First-principles data

PBEsol+SOC predicts that VPdAu [I4mm] has a calculated band gap of 0.0 eV. LDA gives Li substituting for In in wurtzite InN [P63mc] (1 in 18) (remark: doubtful) a net spin moment of the cell of 0.142 μB and a largest spin moment on one atom of 0.030 μB. SOGGA gives tetragonal NpOSe (100) [P4/nmm, no. 129] (5.7 Å thick layer) (remark: doubtful) a work function of 4.3 eV. r²SCAN predicts that La replacing Sr (La(Sr)) in cubic Sr2RuAlO6 [Fm-3m, no. 225] (1 in every 8 substituted) (remark: not the ground state) has a lattice constant a of 7.710 Å, a mean distance from the doped site to its 12 nearest neighbours of 2.682 Å and a change in volume per atom of 0.129 %. r²SCAN predicts that orthorhombic Ti2CoNi [Amm2, no. 38] (remark: doubtful: the cell and its end members may not have kept one structure) has an energy of mixing from TiCo and TiNi in the Cmcm structure of 15.96 meV/atom. PET-OMAD-S (machine-learned potential) predicts that triclinic Ag2SnGeSi2P6 [P1, no. 1] has a bulk modulus of 81 GPa. HSE06 gives RhAsS [P213] a volume of 16 Å³/atom. GGA-PBEsol gives orthorhombic Ti2TaRu3 [Cmmm, no. 65] a formation energy of -0.6 eV/atom. GGA-PBEsol gives tetragonal Zn5SSe4 [I-4, no. 82] a hole mass (harmonic mean over directions) of 0.246 m_e, a shear modulus (Hill average) of 29.75 GPa, a Young's modulus (Hill average) of 77.85 GPa, an elastic constant C11 of 100.3 GPa, an elastic constant C12 of 47.15 GPa and an elastic constant C13 of 55.48 GPa. GGA-PBEsol gives Mo replacing W (Mo(W)) in trigonal Nb5WC3 [P3m1, no. 156] (1 in every 4 substituted) a substitution energy of -0.1 eV. BEEF-vdW predicts that orthorhombic MgSc6Cu5 (010) [Cmmm, no. 65] (13.8 Å thick layer) has a work function of 3.6 eV. GGA-PBEsol gives the neutral Ta vacancy (V(Ta)) (6-fold site) in monoclinic Zr2Ta4C5Si [Pm, no. 6] (24 atoms per supercell, pure elements as reference) a formation energy of 5.5 eV. HSE06 predicts that Bi substituting for Ni in HfNi2Si2 [I4/mmm] (25% Bi) has a density of states within about 0.4 eV of the Fermi level of 0.332 states/eV per atom. PET-MAD-S 1.6 (machine-learned potential) predicts that Zr replacing Nb (Zr(Nb)) in hexagonal NbMoRuC [P-6m2, no. 187] (1 in every 8 substituted) has a substitution energy of -0.2 eV. r²SCAN predicts that a neutral Mg vacancy in KMgCuS2 [P2/c] (40-atom cell) (remark: doubtful) has a net spin moment of the cell of 2 μB. GGA-PBEsol predicts that rhombohedral Ga4N3P (11-20) [R3m, no. 160] (6.7 Å thick layer) has a surface energy of 1.0 J/m2. r²SCAN predicts that the neutral In vacancy (V(In)) (site 1 of 2) in tetragonal Mg12PtIn3 [P4/mmm, no. 123] (simulation box of 32 atoms) has a density of states within about 0.4 eV of the Fermi level of 0.400 states/eV per atom. GGA-PBEsol predicts that tetragonal Hf2RhZn (110) [P4/mmm, no. 123] (11.6 Å thick layer) has a density of states within about 0.2 eV of the Fermi level of 0.844 states/eV per atom. HSE06 predicts that the (110) facet of cubic radium oxide (RaO) [Fm-3m, no. 225] (10.0 Å thick layer) has a calculated band gap of 1.8 eV. rVV10 predicts that N replacing S (N(S)) (next to 2 Hf and 1 V) in monoclinic Hf2ZrVS8 [P2/m, no. 10] (1 in every 16 substituted) has a substitution energy of 0.8 eV. HSE06 predicts that monoclinic InAlPSb (010) [Cc, no. 9] (12.7 Å thick layer) has an electron affinity of 3.8 eV. r²SCAN gives hexagonal HfAuZn4 (11-20) [P6/mmm, no. 191] (8.6 Å thick layer) a mean distance to the nearest neighbour of 2.617 Å, a distance between the film's outermost nuclei of 6.671 Å and a shortest distance between two atoms of 2.437 Å. SevenNet-l3i5 (machine-learned potential) gives orthorhombic Ag2ClF2 [Fddd, no. 70] a formation energy of -0.9 eV/atom. HSE12 predicts that tetragonal Li2HgSiSe4 (100) [I-42m, no. 121] (11.4 Å thick layer) has a calculated smallest direct gap of 2.457 eV.